First-principles data

compound  space group  case  method  result
PtP2S6  C2  Cl at the S position, on the 4c site with fractional coordinates (0.24, -0.0, 0.76)  HSE06  trap level Et − Ev (+1/0) 0.61 eV; trap depth Ec − Et (+1/0) 1.30 eV; trap level Et − Ev (0/-1) 1.75 eV; trap depth Ec − Et (0/-1) 0.16 eV
Cu2OsBr6 (copper osmium bromide)  R-3  -  r2SCAN+rVV10  magnetization M 0.00 μB/atom
Ba4Mo3O10 (barium molybdenum oxide)  C2/m  -  r2SCAN+U  volume 14.5 A^3/atom
zinc-blende gallium(III) arsenide  F-43m  S at the As position complexed with a vacant Ga site  HSE06  trap level Et − Ev (0/-1) 0.27 eV; trap depth Ec − Et (0/-1) 1.08 eV; trap level Et − Ev (-1/-2) 0.46 eV; trap depth Ec − Et (-1/-2) 0.88 eV